DFT results

1. As₂GaIn₂P (Pm), Ge-on-As substitution (Ge_As) (site 4 of 4), site fraction 1/8: PET-OMat-S (machine-learned potential) substitution energy 1.11 eV
2. (001)-oriented MoO₆TaV surface (P4̄2₁m), 17.1 Å thick film: GGA-PBEsol workfunction 4.23 eV
3. CaCu₂Se₃SiTe (Cm): PBEsol+D3(BJ) calculated band gap 1.00 eV
4. MnFe4Al3 (P4/mmm): GGA-PBEsol isotropic shear modulus μ (Hill approximation) 121.1 GPa, polycrystalline Young's modulus (Hill) 302.8 GPa, c11 308.4 GPa, c12 154.3 GPa, c13 146.5 GPa, c33 307.8 GPa
5. YSc5S6 (C2/m), neutral N interstitial, 36-atom cell: r²SCAN maximum host-atom displacement 0.380 angstrom
6. Au₅Y (F4̄3m), Ni-on-Au substitution (Ni_Au) (6-fold site), 20% Ni doping: GGA-PBEsol density of states N(E) averaged over approximately E_F ± 0.4 eV 0.494 states/eV per atom
7. Hf₂MoO₆ (C2/m): MS0 net magnetic moment μ 0.22 μB/atom
8. Ba3TaSn2O9 (P4/mmm), neutral Ba vacancy (site 1 of 2), 30-atom cell: r²SCAN density of states N(E) averaged over approximately E_F ± 0.4 eV 0.000 states/eV per atom
9. (100)-oriented Sc₅SnTe₅ surface (C2/m), 12.2 Å thick film: r²SCAN workfunction 3.89 eV
10. LaCoSb2 (P4/nmm), (100) surface, 10.9 Å film: r²SCAN net magnetic moment μ 0.36 μB/atom
11. NaO3Cl (P213), (001) surface, 9.9 Å film: r2SCAN+D3(BJ) surface energy 0.28 J m-2
12. (112̄0)-oriented GeLaSeY surface (R3m), 6.3 Å thick film: LDA (remark: doubtful: it includes the strain energy of another functional's geometry) surface energy 1.36 J m-2
13. SnGeTe3, Al substituting for Ge in a sheet, 1 in 6: MS1 (remark: doubtful: it includes the strain energy of another functional's geometry) substitution energy -0.64 eV
14. (100)-oriented Cs₄O₄Rh surface (I4/m), 17.2 Å thick film: r2SCAN+D3(BJ) (remark: not the ground state) CBM depth below vacuum 1.01 eV
15. YIr5 (P6/mmm): MACE-MPA-0 (machine-learned potential) enthalpy of formation -0.26 eV atom⁻¹
16. AuCuMg₄Rh₂ (R3̄m), Cd-on-Mg substitution (Cd_Mg) (14-fold site), site fraction 1/16: r²SCAN lattice constant a 4.430 angstrom, lattice parameter c 21.76 angstrom, ⟨d_NN⟩ (dopant site, 14-fold coordination) 2.901 angstrom, relative change in mean atomic volume 0.502 %
17. Ag₄CdS₄Se₄Si₂Zn (P1): GGA-PBEsol enthalpy of formation -0.39 eV atom⁻¹
18. Ag₃Pt (R3̄m): HSE density of states N(E) averaged over approximately E_F ± 0.2 eV 0.273 states/eV per atom, ⟨v_F⟩ 11.93 10⁵ m/s
19. Al₃Cu₂NiSc₂Zr (Amm2), neutral Zr antisite on the Cu site (Zr_Cu), 36-atom host supercell: GGA-PBEsol density of states N(E) averaged over approximately E_F ± 0.4 eV 0.700 states/eV per atom
20. Al₅CdCoNi₂Pt₃ (C2/m), closely spaced dopants: HISS (remark: not the ground state; doubtful: it includes the strain energy of another functional's geometry) energy of the pair relative to the two isolated defects -0.029 eV
21. PdNiAu6 (I4/mmm), (100) surface, 10.1 Å film: SevenNet-l3i5 (machine-learned potential) surface energy 0.89 J m-2
22. Rh₃Ti (Pm3̄m), Cu-on-Rh substitution (Cu_Rh), 4.17% Cu doping: r²SCAN density of states N(E) averaged over approximately E_F ± 0.4 eV 0.816 states/eV per atom
23. (100)-oriented As₂CuDy surface (P4/nmm), 3.9 Å thick film: GGA-PBEsol workfunction 4.52 eV
24. PdV, slab cut parallel to the (001) plane, thickness ≈ 12 Å, Co substituted for the outermost Pd: vdW-DF-cx density of states N(E) averaged over approximately E_F ± 0.2 eV 1.239 states/eV per atom
25. Ca₂Mg₃Pd (R3̄m), Zn-on-Mg substitution (Zn_Mg), 16.7% Zn doping: r2SCAN+rVV10 density of states N(E) averaged over approximately E_F ± 0.4 eV 0.571 states/eV per atom
26. Cu2ZnSnO4 (C2/m), neutral Sn vacancy, 32-atom cell, from the pure elements: HSE (remark: doubtful: it includes the strain energy of another functional's geometry) E_f 7.74 eV
27. YBiO2I2 (P4mm), sheet, 2 layers: HSE06+D3 (remark: doubtful) CBM depth below vacuum 4.48 eV
28. Ga2Ge2O7 (C2/m), (010) surface, 12.8 Å film: GGA-PBEsol ionisation energy 7.88 eV
29. ordered MgSe₀.₈Te₀.₂ (I4̄m2): PET-MAD-S 1.6 (machine-learned potential) enthalpy of formation -1.39 eV atom⁻¹
30. Ni₃Rh₂, slab cut parallel to the (001) plane, t_film ≈ 13 Å, surface ∥ parent {110}_cubic, outermost Ni → Cu: GGA-PBEsol mean NN distance 2.521 angstrom, vertical distance between the top and bottom atoms 11.55 angstrom, substituent–host NN distance in the slab 2.519 angstrom
31. Zr3Zn3N (Fd-3m): OFR2 density of states N(E) averaged over approximately E_F ± 0.4 eV 0.643 states/eV per atom
32. RuYZn₂ (I4/mmm): GGA-PBEsol K_0 121 GPa